Calculated properties

compound & symmetry & case & lab value & theory & remark & bulk modulus [GPa] \\
\hline
SnAlCu6 & P-6m2, no. 187 & - & - & PBEsol & - & 142 \\
Ni2Au3Ba & P6/mmm, no. 191 & - & - & PBEsol & - & 117 \\
Al4Cu2Ni & Cmmm, no. 65 & on the lattice of IrCu2Al4 & - & PBEsol & - & 106 \\
SrIn & Cmcm & - & - & HSE06 & - & 27 \\
Zr2Ba2N5 & P4/mmm, no. 123 & - & - & r2SCAN & - & 110 \\
Ni7Ge & P-6m2, no. 187 & - & - & r2SCAN & doubtful & 208 \\
NaCl-type HfC & - & - & bulk modulus 241 GPa (298 K) & LDA & - & 268 \\
NiFe2B3 & R32, no. 155 & - & - & PET-OMat-S (machine-learned potential) & doubtful: the cell is unstable against strain in DFT & 250 \\
PdAgZnAl & F-43m & on the lattice of PdAgZnIn & - & r2SCAN & - & 74 \\
Na2BeGeAs2 & P3m1 & - & - & PET-OMAD-S (machine-learned potential) & - & 39 \\
vacancy-ordered double perovskite Cs2TeI6 & - & - & - & CHGNet 0.3.0 (machine-learned potential) & - & 11 \\
La3Si2C2 & I4/mmm, no. 139 & - & - & r2SCAN & - & 77 \\